First-principles data

We ran BEEF-vdW on rev-vdW-DF2 geometries on an ordered monolayer of the carboxylic acid C7H6O2 (R-COOH → RCOO* + ½ H2, R = phenyl) on bare Pt(111) (remark: this kind of calculation missed its lab check) and found that its grafting density σ with minimum energy per molecule (σ = 3.75, 4.28 or 5) is 3.75 molecules/nm².

When an ordered monolayer of the alcohol C8H18O (R-OH → RO* + ½ H2, R = octyl) on unmodified TiN (100) surface is calculated with BEEF-vdW on rev-vdW-DF2 geometries (remark: this kind of calculation missed its lab check), the grafting density σ with minimum energy per molecule (σ = 3.2, 3.74 or 4.48) is 3.74 molecules/nm².

We ran BEEF-vdW on rev-vdW-DF2 geometries on an ordered monolayer of the phosphonic acid C2H7O3P (R-PO(OH)2 → RPO3H* + ½ H2, R = ethyl) on (111) face of bare gold (remark: this kind of calculation missed its lab check; without the herringbone reconstruction) and found that its grafting density σ with minimum energy per molecule (σ = 3.43, 3.92 or 4.58) is 3.43 molecules/nm².

We ran r2SCAN+rVV10 on rev-vdW-DF2 geometries on an ordered monolayer of the carboxylic acid C5H10O2 (R-COOH → RCOO* + H*, R = butyl, H* on a surface anion) on clean β-Ga2O3(010) slab (remark: this kind of calculation missed its lab check) and found that its grafting density σ with minimum energy per molecule (σ = 1.46, 2.91 or 4.37) is 1.46 molecules/nm².

We ran r2SCAN+rVV10 on rev-vdW-DF2 geometries on an ordered monolayer of the phosphonic acid C6H6F9O3P (R-PO(OH)2 → RPO3H* + ½ H2, R = 1H,1H,2H,2H-perfluorohexyl) on unmodified RuAl (110) surface (remark: this kind of calculation missed its lab check; r2SCAN+rVV10's magnetism here may be an artefact) and found that its grafting density σ with minimum energy per molecule (σ = 2.28, 2.66 or 3.19) is 2.28 molecules/nm².

When an ordered monolayer of the phosphonic acid C8H19O3P (R-PO(OH)2 → RPO3H* + ½ H2, R = octyl) on bare Pd(111) is calculated with rev-vdW-DF2 (remark: this kind of calculation missed its lab check; r2SCAN+rVV10's magnetism here may be an artefact; at one density or more, without spin, though the layer may be magnetic), the grafting density σ with minimum energy per molecule (σ = 3.81, 4.36 or 5.09) is 3.81 molecules/nm².

When an ordered monolayer of the sulfonic acid C6H6O3S (R-SO3H → RSO3* + H*, R = phenyl, H* on a surface anion) on pristine (001) facet of monoclinic-phase HfO2 is calculated with BEEF-vdW on rev-vdW-DF2 geometries (remark: this kind of calculation missed its lab check; at one density or more, includes a rearrangement of the surface), the optimal packing density in terms of energy per molecule, comparing 2.53 and 3.79 is 2.53 molecules/nm².

We ran optB88-vdW on rev-vdW-DF2 geometries on an ordered monolayer of the amine C12H27N (R-NH2 → RNH2*, R = dodecyl) on bare Ni(111) (remark: this kind of calculation missed its lab check) and found that its grafting density σ with minimum energy per molecule (σ = 3.85, 4.81 or 5.5) is 3.85 molecules/nm².